Computed values

Q: What does r2SCAN+rVV10 give for PtTaSe2Te2 (#164)?
A: The elastic modulus C33 is 30.26 GPa, the elastic modulus C44 is 15.42 GPa and the νH is 0.242.

Task: estimate the r2SCAN result for Rb3ClBr2 (#164).
Answer: elastic modulus C33 20.39 GPa, elastic modulus C44 12.06 GPa, νH 0.285, longitudinal acoustic velocity (polycrystalline average) 2.803 km s⁻¹, shear sound speed (polycrystalline) 1.537 km s⁻¹ and θD from the mean sound velocity 149.6 K

Q: What does PBEsol give for the lead cadmium selenide PbCd4Se5 (#82)?
A: The elastic modulus C33 is 57.67 GPa, the elastic modulus C44 is 9.51 GPa, the νH is 0.418, the longitudinal acoustic velocity (polycrystalline average) is 3.176 km s⁻¹, the shear sound speed (polycrystalline) is 1.194 km s⁻¹ and the θD from the mean sound velocity is 129.6 K.

Task: estimate the r2SCAN result for the palladium silver selenide Pd5Ag2Se (#107).
Answer: elastic modulus C33 213.2 GPa, elastic modulus C44 27.88 GPa and νH 0.405